First-principles data

Compound; Symmetry; System; Theory; Remark; Result
InGaZnO4 (amorphous, low density, 5.24 g/cm³); -; "O atom (bonded to 1 In, 1 Ga and 1 Zn; 3.37 Å from the defect) at an O vacancy (charge +2; the missing O was bonded to 2 Ga and 1 Zn; nearest metals Zn at 1.7 Å, Ga at 2.6 Å, Ga at 2.8 Å, Ga at 3.6 Å and Ga at 3.7 Å)"; HSE06 on r2SCAN geometries; "such values missed their lab check; a learned potential made the glass; includes a lasting rearrangement of the glass"; oxygen-17 quadrupolar coupling C_Q 5.22 MHz
reaction Ir(CO)* → Ir* + CO* on Ir(111) precovered with 5.8 CO per nm²; -; surface cell area 1.03 nm²; rev-vdW-DF2; -; "TS Ir···C distance (bond cleavage) 2.52 angstrom; magnitude of the TS imaginary frequency with the slab atoms held fixed 127 cm-1; q_Bader(ads) at the TS -0.18 e; change in forward activation energy on including zero-point energy -0.02 eV"
gas-phase dissociative electron attachment e⁻ + Htfac → CH3C(O)CHC(CF2)OH + F⁻; -; parent molecule: trifluoroacetylacetone (enol); r2SCAN-D4//ωB97X-D3(BJ); not checked against measurements; thermochemical threshold at 0 K 1.42 eV
amorphous indium gallium zinc oxide with an atomic ratio of In:Ga:Zn = 3:1:1; -; O atom (bonded to 3 In at 2.05 to 2.14 Å), pristine, quenched model 3; LAK on r2SCAN geometries; "such values missed their lab check; a learned potential made the glass"; oxygen-17 quadrupolar coupling C_Q 4.33 MHz
a Si dangling bond (backed by one Ge, one O and one Si) with added OH near the interface of HfO2/SiO2 on Si0.5Ge0.5(001) strained to Si; -; 0.6 Å into the Si0.5Ge0.5 from interface 1, the upper (001) face of Si0.5Ge0.5 against SiO2; r2SCAN; "one site in one model; the site was built around H, so may be tight; a lower structure may be missing; not checked against measurements"; "dissociation energy into the defect plus a free OH radical (positive if bound), charge 0 conserved 4.97 eV; binding energy (positive if bound) relative to a free OH radical (Fermi level at the VBM of Si0.5Ge0.5) 4.97 eV; binding energy (positive if bound) relative to a free OH radical (Fermi level at mid-gap of Si0.5Ge0.5) 4.97 eV; binding energy (positive if bound) relative to a free OH radical (Fermi level at the CBM of Si0.5Ge0.5) 4.97 eV"
gas-phase reaction Al(vinyl)Cl2 → AlHCl2 + C2H2; -; -; ωB97M-V//PBE0-D3(BJ); not checked against measurements; "Δ‡H at 298 K (one step) 207.9 kJ mol⁻¹; Gibbs activation energy of the one-step reaction at 298 K and 1 bar 210 kJ mol⁻¹; Gibbs activation energy of the one-step reaction at 500 K and 1 bar 210 kJ mol⁻¹; Gibbs activation energy of the one-step reaction at 700 K and 1 bar 210 kJ mol⁻¹"
Co; P6_3/mmc; Si randomly substituted for Co, 6.2 defects per 100 lattice sites, initialized ferromagnetically; LDA on PBEsol geometries; -; DOS at EF 0.90 states/(eV atom)
the reaction CH3C(CH2)CH2* → tmm* + H* on Mo/N-terminated β-Mo2N(001); -; tmm: trimethylenemethane; rev-vdW-DF2; "not checked against measurements; the program warned about an electronic state"; energy of reaction with all species adsorbed separately -0.58 eV
[TeOF6]2- in aqueous media; -; pentagonal bipyramid, spin multiplicity 1; ωB97M-V/SMD//B3LYP-D4 with no outer waters; -; "lowest Te–F Wiberg bond index 0.41; largest Wiberg index of any bond between tellurium and fluorine 0.50; tellurium–oxo Wiberg bond order (WBO) 1.00"
baddeleyite-type HfO2; -; selenium replacing oxygen (SeO), O site type: 3 × Hf at mean 2.08 Å, spin polarization 1 μB at q = +1 and 0 μB at q = 0; HSE06; "it has rearranged away from the named sites; one charge is never the lowest (negative U)"; "configuration coordinate displacement ΔQ for the +1/0 transition 3.21 amu^½ Å; largest shift in atomic position between the relaxed +1 and 0 charge states 0.25 angstrom"
gas-phase dissociation Te(SiMe3)2⁺ → Te(SiMe3) + SiMe3⁺; -; -; ωB97M-V//ωB97X-D3(BJ); not checked against measurements; ΔE_diss(0 K) 1.73 eV
4H-SiC; -; magnesium replacing carbon (MgC), 4H, C(k) site, q = 0, Mg relaxes off-site to a geometry resembling Mg_i–V_C, direction-averaged; HSE06 (partly with r2SCAN force constants) + T-matrix and Boltzmann transport; "the same calculation in r2SCAN missed its lab check; rough, as it's largely extrapolated to long waves; from a small supercell, whose images affect the defect strongly"; κL at 300 K with 1 × 10²¹ defects/cm³ 66.2 W m⁻¹ K⁻¹
reaction AlH2(AsH3)(g) + e⁻ → AlH2⁻(g) + AsH3(g); -; -; r2SCAN-D4//ωB97X-D3(BJ); not checked against measurements; thermochemical threshold at 0 K -0.41 eV
amorphous SiO2 with 4.1 OH per nm²; -; "MoO2Cl2 adsorbed on a full inhibitor layer of butanoic acid (bound by nPrCOOH + OH* → C4H7O2* + H2O; 3.4 per nm²), less one molecule per cell,, 1.45 nm² cell"; r2SCAN+rVV10; "one patch of a glass that a learned potential made; the slab has a lower form"; "minimum interatomic distance between O of the adsorbed molecule and H of the substrate surface 1.92 angstrom; shortest molybdenum–oxygen distance, from the molecule to an inhibitor 2.27 angstrom; Δz of the precursor's Mo from the undisturbed layer's top heavy atom, positive above it -1.7 angstrom; total Bader charge of the adsorbed molecule -0.05 e"
reactant complex of the gas-phase abstraction Ir(acac)(CO)2 + Cl → Ir(CH3C(O)CHC(CH2)O)(CO)2 + HCl; -; "doublet; acac: acetylacetonate"; ωB97X-D3(BJ); -; "C–H separation for the bond that undergoes scission in the reaction 1.10 angstrom; Mayer bond order (MBO) of the C–H bond cleaved during the reaction 0.95; Cl–H distance (bond formed in the reaction) 4.46 angstrom; MBO(Cl–H) for the bond formed during the reaction 0.00"
CoCp(CO)2 adsorbed on bare Rh(111); -; non-dissociative adsorption, θ = 1.01 nm⁻²; r2SCAN+rVV10; "this method missed its lab check; at best metastable, as a reacted form is lower in r2SCAN+rVV10"; adsorption energy E_ads (negative = exothermic) -3.29 eV
CoSi2(111) (clean, Si-Co-Si termination); -; etch step HF(g) → F (on 1 Si) + H (on 1 Co and 1 Si) (HF breaking its H-F bond), 1.10 nm² surface cell; rev-vdW-DF2//r2SCAN+rVV10; not checked against measurements; "E(TS) − E(adsorbed state) 0.34 eV; transition-state energy vs. reactants at infinite separation 0.12 eV; reverse reaction barrier 1.68 eV"
gas-phase dissociative electron attachment e⁻ + Cu(acac)(NH3) → Cu(acac)⁻ + NH3; -; acac: acetylacetonato; ωB97M-V//ωB97X-D3(BJ); not checked against measurements; thermochemical threshold at 0 K 0.86 eV
wurtzite GaN doped with 8.33% Sc on the cation sites; -; (0001) growth plane, -2% biaxial strain, disorder represented by a single quasi-random Ga44Sc4N48 supercell; r2SCAN; the same calculation in r2SCAN+rVV10 missed its lab check; "εxx^∞ (x ⊥ c) 5.36; high-frequency relative permittivity ε∞ along c 5.65"
gaseous AsCl2; -; -; PBE0-D3(BJ); -; "As-L bond length (L bound through Cl) 2.158 angstrom; intrinsic atomic orbital charge on the central As 0.51 e; atoms-in-molecules (AIM) charge of the central As atom 0.94 e"
the reaction W(N(CH3)2)2* → W(N(CH3)2)* + N(CH3)2* on Si-terminated tetragonal WSi2(112); -; -; optB88-vdW//rev-vdW-DF2; this method puts whole depositions too far uphill; energy of reaction with all species adsorbed separately -0.06 eV
the gas-phase reaction GeCl3(NHiPr) → GeCl3 + NHiPr; -; -; PBE0-D3(BJ); not checked against measurements; "bond dissociation enthalpy at 298 K 315.1 kJ mol⁻¹; ΔS(298 K, 1 bar) for the reaction 192 J/(mol K)"
Ag (fcc) Σ=3 asymmetric tilt boundary, GB planes (77-5)/(-1 -1 11), rotation axis [1-10]; -; -; r2SCAN; not checked against measurements; perfect-crystal cleavage energy for the planes of the boundary 2.03 J/m^2
NiAl(110) (CsCl structure type) with a single Al atom adsorbed per surface supercell; -; periodic surface cell of 93 Å²; PBEsol + Boltzmann transport; the same calculation in r2SCAN missed its lab check on pure metals; "diffusivity of surface scattering, 1 - p (0 if perfectly specular) 0.425; dρ/d(1/t) per surface in the thick-film limit, averaged over transport directions 5.86 μΩ cm nm; resistivity size-effect coefficient per surface, Δρ × t, thick-film limit, transport along [001] 4.53 μΩ cm nm; resistivity size-effect coefficient per surface, Δρ × t, thick-film limit, transport along [1-10] 7.18 μΩ cm nm; per-defect diffuse scattering cross section 21.6 Å²; increase in ρt over the clean surface, normalized to 1 defect per nm² 2.98 μΩ cm nm"
gas-phase dissociative electron attachment e⁻ + Ru(EtCp)Me(CO)2 → RuMe(CO)2⁻ + EtCp; -; -; ωB97M-V//ωB97X-D3(BJ); not checked against measurements; thermochemical threshold at 0 K 2.46 eV
RuAl; Pm-3m; freestanding (110) thin film (t = 0.42 nm), 2-layer slab at 300 K, current in the [001] direction; RPBE on rescaled r2SCAN geometries; not checked against measurements; "ballistic electrical conductance per unit width with a rigid -0.2 eV shift of the Fermi level 5.72 G₀/nm; ballistic electrical conductance per unit width with a rigid -0.1 eV shift of the Fermi level 5.48 G₀/nm; ballistic electrical conductance per unit width with a rigid +0.1 eV shift of the Fermi level 4.51 G₀/nm; ballistic electrical conductance per unit width with a rigid +0.2 eV shift of the Fermi level 4.29 G₀/nm"
O on Te's site in free-standing monolayer 2H-MoTe2; -; -; r2SCAN+rVV10; -; ground-state charge for electron chemical potential at midgap 0.00 e
P63/mmc Al3Ir(11-20) with a flat, clean surface; -; 1×1 lateral periodicity; PBEsol + spin-orbit coupling + Boltzmann transport; the same calculation in r2SCAN missed its lab check on pure metals; "diffusivity of surface scattering, 1 - p (0 if perfectly specular) 0.348; dρ/d(1/t) per surface in the thick-film limit, averaged over transport directions 14.71 μΩ cm nm; resistivity size-effect coefficient per surface, Δρ × t, thick-film limit, transport along [1-100] 27.35 μΩ cm nm; resistivity size-effect coefficient per surface, Δρ × t, thick-film limit, transport along [0001] 2.11 μΩ cm nm; diffuse fraction (1 − p) for the unrelaxed atomic positions, 0 for mirror-like reflection 0.482; excess resistivity × film thickness per surface, thick-film limit, assuming completely diffuse surface scattering 42.26 μΩ cm nm"
H/Si(111), coverage 2.6 H nm⁻², adsorbed on the clean 2×2 adatom/rest-atom reconstruction; -; 1.53 nm² surface cell; r2SCAN+rVV10; "a rebuilt layer, which a real surface needn't reach; this method missed its lab check on level shifts"; modification-induced vacuum level shift, measured against the potential deep inside the slab -0.23 eV
CO adsorbed on Ru(0001) precovered with 4.9 I per nm²; -; 1.02 nm² cell; optB88-vdW//rev-vdW-DF2; the same calculation in rev-vdW-DF2 missed its lab check on clean surfaces; "E_ads (negative if bound) -1.99 eV; ΔΔE_ads vs. clean surface (positive = weaker binding) 0.00 eV"
fluorinated bixbyite Y2O3(111), with 3.1 bridging F per nm²; -; etch step *YF2 + *O + HF(g) + H2O(g) → *YF2-F + *O-H + H2O(g) (HF splitting its H-F bond over YF2 and O, with H2O as the proton's relay), 1.94 nm² surface cell; r2SCAN+rVV10; -; "zero-point correction to the co-adsorption energy of both molecules before reaction 0.16 eV; zero-point vibrational energy correction to the overall reaction energy, separated reactants to separated products 0.10 eV"
HfZrO4; Pc; gallium replacing hafnium (GaHf), μ_tot(q = 0) = 1 μB, μ_tot(q = -1) = 0 μB; HISS; "the same atoms are lower as another defect; this method missed its lab check"; "ε(0/−) − Ev 1.43 eV; Ec − ε(0/−) 5.06 eV"